Simulation summary

CCHCHC(CH)CHC* + O* -> CCHCHC(C)CHC* + OH* on Ru (0001) / harmonic transition-state theory on RPBE//rev-vdW-DF2 / base-10 logarithm of the per-site forward rate constant in s⁻¹ at 200 °C and unit coverages: -2.5 / base-10 logarithm of the per-site forward rate constant in s⁻¹ at 300 °C and unit coverages: 0.3 / base-10 logarithm of the per-site forward rate constant in s⁻¹ at 400 °C and unit coverages: 2.2 / base-10 logarithm of the per-site reverse rate constant in s⁻¹ at 300 °C and unit coverages: 4.1
MoO2Cl2* + H* → MoO2Cl* + HCl* on Mo(110) (5.3 H/nm² precoverage), supercell area of 1.12 nm² / harmonic transition-state theory on optB88-vdW//rev-vdW-DF2 (remark: the same calculation in rev-vdW-DF2 missed its lab check on clean surfaces' barriers; it may split as it lands; only an estimate, as no saddle converged; may be too fast, as any rise to the separated fragments isn't counted) / base-10 logarithm of the per-site forward rate constant in s⁻¹ at 200 °C and unit coverages: -16.2 / base-10 logarithm of the per-site forward rate constant in s⁻¹ at 300 °C and unit coverages: -10.7 / base-10 logarithm of the per-site forward rate constant in s⁻¹ at 400 °C and unit coverages: -6.8